DFT results

Crystal  Case  Theory  Remark  Lower limit of log10 of the uptake rate on Cu(111) over that on SiO2 (150 °C)  Lower limit of log10 of the uptake rate on Cu(111) over that on SiO2 (250 °C)  Upper limit of log10 of the uptake rate on Cu(111) over that on SiO2 (150 °C)  Upper limit of log10 of the uptake rate on Cu(111) over that on SiO2 (250 °C)
bare Cu(111) versus amorphous SiO2 with 4.1 OH per nm²  initial uptake of methoxo(methyl)bis(methylcyclopentadienyl)hafnium after the inhibitor (dimethylamino)trimethylsilane (100 Pa; a full layer wherever it stays), precursor at 10 Pa  transition-state theory on r2SCAN+rVV10 (no better than guessing on published processes)  this method missed its lab check on sticking probabilities; first steps on ideal surfaces, not a film's selectivity; one patch of a glass that a learned potential made; the limits are for a further step that takes 1 s or no time; the reference surface relaxed to a lower form; the slab has a lower form; this approach missed its lab check on selectivity; uptake on Cu(111) may be too high; uptake on SiO2 is rough  33.4  27.0  38.6  32.0